According to r2SCAN, Al₇FeAg₁₆B₈O₃₂ [I4̄, tetragonal] has a shear modulus G of 43 GPa and a Young's modulus of 119 GPa. According to HSE06, Pa₃BrO₈ [C2/m, monoclinic] has a theoretical band gap of 1.85 eV. According to RPBE, the AlCu₄Sc(1 1 1) surface [F4̄3m, cubic] has an adsorption energy of atomic oxygen at the GGA-RPBE level of -1.37 eV, an E_ads of OH (RPBE) of -1.28 eV and an E_ads(O) − E_ads(OH) (RPBE) of -0.09 eV. At the the study of a defect in HSE06 (with r²SCAN+rVV10's lattice and size correction) level, the H interstitial (Hᵢ) in Al₄In₄SbAs₇ [P2, monoclinic] shows a HSE06 donor charge transition level below the conduction band minimum of 0.54 eV, an EA − E_VBM of the defect (HSE06) of 0.85 eV, an ionisation energy of the defect's deepest level with respect to the nearer band edge (HSE06) of 0.54 eV and a HSE06 ΔE_form(H_i, q = +1) at the top of the valence band with the chemical potential taken from H₂ gas of 1.08 eV. According to HSE06, Ir₂SrAs₂ [P3₂21, trigonal] has a theoretical band gap of 0.52 eV. According to r2SCAN, Sc4GeSe3 [Pnnm] has a total magnetic moment per atom of 0.00 Bohr magnetons per atom. According to a learned potential (on structures that it relaxed and DFT didn't), SrBe3O4 [P6322] (ion: Cu, by: interstitial, directions: 1) has a ML-potential diffusion barrier for interstitial copper along the most favourable path of 1.34 eV. According to r²SCAN+rVV10, Cu2SiSe3 [P21/c] has a shear modulus G of 23 GPa and a Young's modulus of 61 GPa. At the r2SCAN level, the Zr₉S₂(1 1 2) surface [I4₁/amd, tetragonal] shows a surface energy σ of 1.63 J m-2. At the r2SCAN level, the PbGe₅₁(0001) surface [R3, rhombohedral] (remark: may be polar) shows a surface energy σ of 1.14 J m-2. At the r²SCAN+rVV10 level, MoBi₁₆Sb₁₅Te₄₇I [Cm, monoclinic] (remark: the magnetic order is undecided) shows a total magnetic moment per atom of 0.04 Bohr magnetons per atom. At the r²SCAN+rVV10 level, In₃As₂ [P3̄m1, trigonal] shows a shear modulus G of 7 GPa and a Young's modulus of 21 GPa. According to G0W0 with spin-orbit coupling, Sr₃Ba₆Na₄Rb₂Te₁₂ [P4/mmm, tetragonal] has a theoretical band gap of 2.85 eV. In experiments on Zn3N2 (Ia-3), the optical gap is 1.52 eV (film, direct transition assumed, optical absorption). At the HSE06 level, trizinc dinitride (Zn₃N₂) [Ia3̄, cubic] shows a theoretical band gap of 0.92 eV. As measured, GaAs (F-43m) has a band gap of 1.42 eV (300 K, bulk). At the r2SCAN level, ZB gallium monoarsenide shows a theoretical smallest direct gap of 0.91 eV. At the r²SCAN+rVV10 level, Zn₂SrAs₂ [P3̄m1, trigonal] shows a theoretical smallest direct gap of 0.73 eV.